{"formula": "hydroxylated α-Al2O3(1-102), with 4.1 terminal OH and 4.1 bridging OH per nm²", "case": "Br atom (bonded to Al of the surface; accepting an H bond from O) of reacted HBr (split into Br (on Al) and H (on O)), coverage 0.82 per nm²", "xc": "r²SCAN ΔSCF on r²SCAN+rVV10 geometries", "remark": "its lab check passed, but had no case like this; other products may be lower", "Br 3d5/2 core ionization energy (relative to the vacuum level of the surface with no adsorbate, calibrated using one experimental peak) [eV]": 73.72}
{"formula": "bare monoclinic ZrO2(-111)", "case": "Br atom (bonded to O and Zr of the surface) of reacted Br2 (split into Br (on Zr) and Br (on O and Zr)), coverage 0.75 per nm²", "xc": "HSE06 ΔSCF on r²SCAN+rVV10 geometries", "remark": "its lab check passed, but had no case like this; other products may be lower; less sure, as electrons probably drifted into a level that the hole pulls down", "Br 3d5/2 core ionization energy (relative to the vacuum level of the surface with no adsorbate, calibrated using one experimental peak) [eV]": 76.00}